Simulation summary

PBEsol+SOC run on cubic InN, substitutional Pd impurity at the In site, 1 in 16 (remark: doubtful: the moment doesn't fit the electron count, so bands are partly filled on this k-mesh) finished: net magnetic moment of the simulation cell (spin only) = 2.886 μB, maximum atom-resolved spin moment = 1.156 μB, highest atom-resolved orbital moment mL in absolute value = 0.144 μB
DFT-HSE06 run on Ag2Cu2O3 (C222) finished: net magnetic moment of the simulation cell (spin only) = 8 μB, maximum atom-resolved spin moment = 0.723 μB
optB88-vdW+U+SOC run on delafossite CuInO2 (R-3m), Gd substituting for In, 1 in 7 finished: net magnetic moment of the simulation cell (spin only) = 6.954 μB, maximum atom-resolved spin moment = 6.790 μB, highest atom-resolved orbital moment mL in absolute value = 0.010 μB
DFT-r2SCAN run on NaLa2FeO6 (R-3), substitutional Sr impurity at the La site, 1 in 6 finished: net magnetic moment of the simulation cell (spin only) = 10 μB, maximum atom-resolved spin moment = 2.480 μB
DFT-r2SCAN run on In8P6AsSb (Amm2), neutral In vacancy (next to 1 As, 2 P and 1 Sb), 32-atom cell (remark: doubtful) finished: net magnetic moment of the simulation cell (spin only) = 0.481 μB, maximum atom-resolved spin moment = 0.050 μB
DFT-HSE06 run on LiCNS (Pnma), neutral Li vacancy, 32-atom cell (remark: doubtful) finished: net magnetic moment of the simulation cell (spin only) = 0.500 μB, maximum atom-resolved spin moment = 0.109 μB
DFT-r2SCAN run on ilmenite-type LiNbO3, substitutional Gd impurity at the Nb site, 1 in 8 finished: net magnetic moment of the simulation cell (spin only) = 7 μB, maximum atom-resolved spin moment = 6.802 μB
PBEsol+U run on YTiSi2O7 (C2), neutral O vacancy (site 4 of 4), 33-atom cell finished: net magnetic moment of the simulation cell (spin only) = 3 μB, maximum atom-resolved spin moment = 0.942 μB
DFT-r2SCAN run on ScGe2TaO8 (I-4), substitutional Mo impurity at the Ta site, 1 in 4 finished: net magnetic moment of the simulation cell (spin only) = 1 μB, maximum atom-resolved spin moment = 0.685 μB
MS1 run on Li2CaHfF8 (I-4), neutral Hf interstitial, 24-atom cell finished: net magnetic moment of the simulation cell (spin only) = 2 μB
DFT-PBEsol run on Y2MnS4 (I4_1/amd), substitutional In impurity at the Y site, 1 in 8 finished: net magnetic moment of the simulation cell (spin only) = 20 μB, maximum atom-resolved spin moment = 4.184 μB
DFT-HSE06 run on SrLaFeSnO6 (Pc), neutral Fe vacancy, 40-atom cell (remark: not the ground state; doubtful: two programs disagree under PBEsol) finished: net magnetic moment of the simulation cell (spin only) = 12 μB